{"formula": "B1 NbC", "xc": "MS2", "average DOS within approximately ±0.2 eV of the Fermi level [states/eV per atom]": 0.356, "average v_F [10⁵ m/s]": 8.312}
{"formula": "ordered Ba0.5Ca0.5TiO3", "sg": "Fm-3m", "xc": "PET-OMAD-S (machine-learned potential)", "cell volume per atom [Å^3/atom]": 12.0}
{"formula": "Li4TiO4", "sg": "Cmcm", "case": "[001] axis strained uniaxially by +0.5%", "xc": "DFT (LDA)", "remark": "doubtful", "harmonic mean of the directional hole effective masses [mₑ]": 1.984}
{"formula": "ZrSi5N8", "sg": "I-4", "xc": "GFN1-xTB (tight binding)", "cell volume per atom [Å^3/atom]": 11.0}
{"formula": "NbW2MoS8", "sg": "Pmm2", "case": "-2% biaxial strain in the (010) plane", "xc": "DFT-PBE", "calculated E_g [eV]": 0.00}
{"formula": "cubic LaAlO3", "sg": "Pm-3m", "case": "+1.5% uniaxial strain along [110]", "xc": "PBE+D4", "effective mass of electrons [mₑ]": 0.56}
{"formula": "ordered CoGe0.5Si0.5", "sg": "Pmn21", "xc": "revPBE", "remark": "doubtful: it includes the strain energy of another functional's geometry", "ΔE_f [eV per atom]": -0.29}
{"formula": "PbSnSSe", "sg": "Pmm2", "xc": "DFT-PBE", "ΔE_f [eV per atom]": -0.48}
{"formula": "Si4Sb3Br3", "sg": "P21/m", "xc": "PET-OMat-S (machine-learned potential)", "remark": "doubtful: it includes the strain energy of another functional's geometry", "ΔE_f [eV per atom]": 0.01}
{"formula": "ordered In0.75Ga0.25P", "sg": "P3m1", "case": "[1-100] axis strained uniaxially by +1%", "xc": "GFN1-xTB (tight binding)", "cell volume per atom [Å^3/atom]": 25.5}
{"formula": "Cs2AgLaCl6", "sg": "Fm-3m", "xc": "r2SCAN+rVV10", "remark": "doubtful: it includes the strain energy of another functional's geometry", "ΔE_f [eV per atom]": -2.20}
{"formula": "cubic Cs3AlF6", "sg": "Fm-3m", "case": "+1% uniaxial strain along [110]", "xc": "DFT-PBEsol", "lowest zone-center optical phonon frequency (negative if imaginary) [cm^-1]": -49.30, "ε_∞ (isotropic average)": 2.331, "orientationally averaged refractive index in the long-wavelength limit": 1.527}